1. Pd1 Te2 Zr6 (P-62m, no. 189): r2SCAN meta-GGA unscreened Drude ħω_p 2.81 eV, smallest eigenvalue of the unscreened plasma frequency tensor 1.29 eV, lowest plasmon energy ħω_pl 17.43 eV, solar absorptance α_s (opaque) 42 %, daylight transmittance of a 10 nm film 22 %, width of the hyperbolic frequency range 0.00 eV
2. Sc4ZnGaAl2 (R-3m): r2SCAN meta-GGA 3d orbital population per Sc atom (occupied states) 2.0, occupied Sc 3d band center relative to the Fermi level -1.75 eV, 3d orbital population per Zn atom (occupied states) 9.9, occupied Zn 3d band center relative to the Fermi level -7.34 eV, 4s orbital population per Ga atom (occupied states) 1.2, occupied Ga 4s band center relative to the Fermi level -6.74 eV
3. Ge1 Ir1 Mg1 Rh1 (F-43m, no. 216): r2SCAN meta-GGA 4d orbital population per Rh atom (occupied states) 8.6, occupied Rh 4d band center relative to the Fermi level -3.33 eV, 5d orbital population per Ir atom (occupied states) 8.4, occupied Ir 5d band center relative to the Fermi level -3.53 eV, 4s orbital population per Ge atom (occupied states) 1.4, occupied Ge 4s band center relative to the Fermi level -10.64 eV
4. Co1 Ir2 Sc3 (P-3m1, no. 164): r2SCAN meta-GGA magnetization M 0.0 μ_B/atom
5. Au4 In5 Sr2 (Immm, no. 71): r2SCAN meta-GGA 4d-projected local density of states at the Fermi level per eV per strontium atom 0.38, 5d-projected local density of states at the Fermi level per eV per gold atom 0.070, 5s-projected local density of states at the Fermi level per eV per indium atom 0.070, 5p-projected local density of states at the Fermi level per eV per indium atom 0.41
6. Rh1 Si3 Sm1 (I4mm, no. 107): r2SCAN meta-GGA V_zz(Rh) -3.36 ×10²¹ V/m², EFG asymmetry parameter η at the Rh site 0.00
7. Ba7Au4O (C2/m): r2SCAN meta-GGA calculated electronic band gap E_g with SOC included 0.00 eV
8. Mo1 Ni4 Ru1 (C2/m, no. 12): r2SCAN meta-GGA 4d-projected local density of states at the Fermi level per eV per molybdenum atom 0.95, 3d-projected local density of states at the Fermi level per eV per nickel atom 0.78, 4d-projected local density of states at the Fermi level per eV per ruthenium atom 1.48
9. Pd3 Pt2 Zn2 (C2/m, no. 12): r2SCAN meta-GGA ε_2^inter(0.5 eV) 98, ε_2^inter(0.75 eV) 62, ε_2^inter(1 eV) 44, ε_2^inter(1.25 eV) 38, ε_2^inter(1.5 eV) 30, ε_2^inter(2 eV) 21
10. Ru4 Sn6 Sr1 (I-42m, no. 121), 119Sn Mössbauer spectrum: r2SCAN meta-GGA mean isomer shift δ with respect to CaSnO3 or SnO2 1.94 mm/s
11. Ba1 Li1 Mn1 O3 (Cmcm, no. 63): r2SCAN+U largest spin magnetic moment in an atom-centered sphere 3.22 μB
12. Al1 Cu1 S1 Se1 (I212121, no. 24): r2SCAN meta-GGA centre of gravity of the occupied S 3p states with respect to the top of the valence band -4.36 eV